Calculations on In3Ga3Se4Te2 (Cm) with r²SCAN+D4 yield a calculated electronic band gap of 0.90 eV. Calculations on a (100)-oriented surface of lanthanum hafnium arsenide La4HfAs5 (I4) (slab thickness = 18.8 Å) with HISS (remark: doubtful: it includes the strain energy of another functional's geometry) yield a surface energy per unit area of 0.95 J m-2. With rev-vdW-DF2, we obtain for a neutral ruthenium vacancy defect in rutile-type RuO2 (calculated in a cell of 24 atoms) a N(E) within ~0.4 eV of EF of 0.541 states/eV per atom. Calculations on a (100)-oriented surface of gallium aluminum arsenide GaAl2As3 (Pmn21) (slab thickness = 6.0 Å) with r²SCAN+SOC yield an E_vac − E_VBM of 5.51 eV. Calculations on neutral antisite zirconium on the hafnium sublattice in ordered Hf0.25Zr0.75O2 (I-42m) (calculated in a cell of 48 atoms) with AM05 yield a calculated widest DOS gap near the Fermi level EF of 4.064 eV and a calculated energy separation between the highest filled and lowest empty states of 4.064 eV. With PET-OMAD-S (machine-learned potential), we obtain for Co3Ni2ZnSi9 (C2/c) (far pair) (remark: doubtful: the cell, or its vacuum, may be too small for this result) a pair association energy (negative favors association) of 0.346 eV. Calculations on ordered W0.6Mo0.4S2 (Cm) with r²SCAN+D3(BJ) (remark: doubtful) yield an electron effective mass m* of 0.68 mₑ. Calculations on Fe substituting for Zn in ZnWO4 (P2/c) (1 in 4) with HSE06 yield a substitutional energy of -0.26 eV. Calculations on the rubidium silver iodide RbAgI2 (I-4m2) with HSE06 yield a formation enthalpy of -1.08 eV/atom. Calculations on the Y-Sc-Al compound Y5ScAl4 (P4/mmm) with r²SCAN+SOC yield a calculated electronic band gap of 0.00 eV. Calculations on NaLiN6 (P2/m) with PBEsol yield a reciprocal of the direction-averaged inverse hole effective mass of 2.054 mₑ and an energy of mixing ΔE_mix (reference states: LiN3 and NaN3, both in space group C2/m) of 14.32 meV/atom. With PBEsol+SOC, we obtain for the terbium nickel antimonide TbNiSb2 (P4/nmm) a N(E) within ~0.2 eV of EF of 2.053 states/eV per atom, a largest on-site spin moment of 5.649 μB and a maximum absolute site-resolved orbital moment m_orb of 1.630 μB.